At the MACE-MPA-0 (machine-learned potential) level, Li4UO5 (I4/m) (+0.75% biaxial strain in the (001) plane) shows a volume per atom of 10.5 Å^3/atom.